DFT results

Task: estimate the DFT (PBEsol) result for Be diffusion along the Rh(111)/O-terminated α-quartz SiO2(0001) coincidence interface (13:4 lattice match, 13.9° rotation, strains of -1.5% and -1.5% in SiO2) (remark: the same calculation in r2SCAN missed its lab check; an idealized interface).
Answer: relative stability of substitutional Be (energy above the lowest-energy Be state there) 1.23 eV and energy difference between the Be interstitial or interstitialcy and the most stable state of Be there 0.00 eV